Simulation summary

## clean C54-TiSi₂(001) with adsorbed PH₃, coverage 0.64 × 10¹⁴ cm⁻², molecular state
r2SCAN+rVV10 results
remark: not checked against measurements; the thin slab distorts; the surface is metastable, as it has a lower form; at best metastable, as a reacted form is lower in r2SCAN+rVV10
adsorption energy (negative if bound): -1.13 eV

## SiH₄ on Cl- and NH-terminated β-Si₃N₄(0001) (6.0 and 6.0 per nm², respectively), coverage 0.67 × 10¹⁴ cm⁻², molecular state
CCSD(T)-corrected RPA+rSE//r2SCAN+rVV10 results
remark: not checked against measurements
adsorption energy (negative if bound): -0.15 eV

## EtNH2 adsorbed on amorphous HfO2 with 6.7 OH per nm², coverage 0.84 × 10¹⁴ cm⁻², molecular state
HSE06-D3//r2SCAN+rVV10 results
remark: not checked against measurements; one small patch, and a learned potential made the glass
adsorption energy (negative if bound): -1.37 eV

## CO adsorbed on amorphous SiO2 with 4.1 F per nm², coverage 0.69 per nm², intact
RPBE-D3//r2SCAN+rVV10 results
remark: not checked against measurements; one small patch, and a learned potential made the glass; the surface is metastable, as it has a lower form
adsorption energy (negative if bound): -0.18 eV

## Si2H6 adsorbed on bare Ge(100), with buckled dimers (p(2×2)), coverage 0.78 per nm², intact
rev-vdW-DF2//r2SCAN+rVV10 results
remark: the same calculation in r2SCAN+rVV10 missed its lab check; at best metastable, as a reacted form is lower in r2SCAN+rVV10
adsorption energy (negative if bound): -0.46 eV

## Si(nPr)Cl3 adsorbed on bare monoclinic WO3(001), coverage 0.92 × 10¹⁴ cm⁻², molecular state
HSE06-D3//r2SCAN+rVV10 results
remark: not checked against measurements; at best metastable, as a reacted form is lower in r2SCAN+rVV10
adsorption energy (negative if bound): -0.98 eV

## Ru(acac)2(CO)2 adsorbed on Al-terminated RuAl(100) precovered with 1.9 acac per nm², 1.61 nm² cell, acac: acetylacetonate
rev-vdW-DF2 results
remark: this method missed its lab check on clean surfaces
adsorption energy (negative if bound): -3.24 eV
change in adsorption energy from the clean surface (positive if weaker): 0.83 eV

## BH₂Cl adsorbed on the Ru(0001) surface
r2SCAN+rVV10//rev-vdW-DF2 results
remark: the same calculation in rev-vdW-DF2 missed its lab check
adsorption energy (negative if bound): -3.02 eV
formation energy (against BH3(g), HCl(g) and H2(g)): -3.96 eV

## NO adsorbed on Ir(111) precovered with 1.9 (MeCp) per nm², 1.61 nm² cell
r2SCAN+rVV10//rev-vdW-DF2 results
remark: the same calculation in rev-vdW-DF2 missed its lab check on clean surfaces
adsorption energy (negative if bound): -2.34 eV

## HBr adsorbed on chlorinated rutile TiO2(110), with 2.6 terminal Cl and 2.6 bridging Cl per nm², coverage 0.87 per nm², intact
HSE06-D3//r2SCAN+rVV10 results
remark: not checked against measurements; depends on the slab's thickness; at best metastable, as a reacted form is lower in r2SCAN+rVV10
adsorption energy (negative if bound): -0.63 eV

## adsorbed H₂S on fluorinated monoclinic-phase ZrO₂(001) with a bridging F density of 7.5 nm⁻², coverage 0.93 × 10¹⁴ cm⁻², molecular state
RPBE-D3//r2SCAN+rVV10 results
remark: not checked against measurements
adsorption energy (negative if bound): -0.68 eV

## B₂H₆ on H-terminated Si₀.₅Ge₀.₅(100)-(2×1), with one H per dimer atom, coverage 0.82 × 10¹⁴ cm⁻², molecular state
r2SCAN+rVV10 results
remark: not checked against measurements; one random arrangement of the alloy
adsorption energy (negative if bound): -0.20 eV

## MoO₂Cl₂/Al(111), clean surface, coverage 0.91 × 10¹⁴ cm⁻², molecular state
vdW-DF2 results
remark: the same calculation in r2SCAN+rVV10 missed its lab check; the slab relaxes otherwise than in r2SCAN+rVV10; partly dissociated, with a bond stretched by over 18%; at best metastable, as a reacted form is lower in r2SCAN+rVV10
adsorption energy (negative if bound): -2.96 eV

## Sn(NMe2)4 adsorbed on bare amorphous InGaZnO4, coverage 0.86 × 10¹⁴ cm⁻², molecular state
r2SCAN+rVV10 results
remark: not checked against measurements; one small patch, and a learned potential made the glass
adsorption energy (negative if bound): -4.03 eV

## AlEt2Cl adsorbed on hydroxylated α-Al2O3(0001), with 15.3 bridging OH per nm², coverage 0.73 × 10¹⁴ cm⁻², molecular state
rev-vdW-DF2//r2SCAN+rVV10 results
remark: not checked against measurements; counts from the monomer, though the vapour can be largely dimers
adsorption energy (negative if bound): -1.81 eV

## HNMe2 adsorbed on GaN(0001), with NH2 on three in four of the top Ga atoms and NH3 on the rest, coverage 0.95 per nm², intact
r2SCAN+rVV10 results
remark: not checked against measurements; the slab has an unscreened polarization field
adsorption energy (negative if bound): -0.50 eV